Sc3PdC [I4/mcm] | DFT-r2SCAN | ρ 4.790 g/cm^3 | nearest-neighbor distance averaged over all atoms 2.366 Å | a-axis length 6.268 Å | c lattice constant 8.942 Å | mean distance d_avg of the 6 nearest atoms from the C site 2.260 Å
ordered Mg0.5Zn0.5S0.25Te0.5Se0.25 [Pm] | TPSSh | calculated direct band gap 1.729 eV
Mo2CuRh [I4/mmm] | LDA (VWN) | DOS near EF (about ±0.2 eV) 1.130 states/eV per atom | mean Fermi velocity ⟨vF⟩ 3.320 10⁵ m/s
TaHfMg2N4 [P2/m] | SevenNet-0 (machine-learned potential) | bulk modulus 203 GPa
SnCdSiO5 [C2/c] | AK13 | average electronic part of the relative permittivity 3.209 | mean long-wavelength refractive index 1.791
In3BN2P2 [P-4m2], +0.75% biaxial strain in the (001) plane | DFT-PBEsol (remark: without LO-TO splitting) | ω_max(Γ) 630 cm-1
ordered Hf0.5Zr0.25Ti0.25O2 [Cmm2] | DFT-PBEsol (remark: without LO-TO splitting) | ω_max(Γ) 794 cm-1
YLiSTe [P3m1] | HISS | calculated direct band gap 3.773 eV | harmonic average of the effective mass of holes over crystal directions 0.390 m_e | polycrystalline shear modulus in the Voigt-Reuss-Hill approximation 18.77 GPa | VRH Young's modulus 49.09 GPa | C11 88.25 GPa | C12 28.35 GPa
ReB [Pnma] | DFT-r2SCAN | DOS near EF (about ±0.2 eV) 0.480 states/eV per atom
Mg2Mn3STe4 [R3m] | DFT-r2SCAN (remark: not the ground state) | net magnetization 1.5 μ_B/atom
Ti2PSe2 [C2/m] | vdW-DF3-opt1 | atomic volume 19 Å³ per atom
Ga2Fe2La [I4/mmm] | optPBE-vdW | ΔEf -0.3 eV atom⁻¹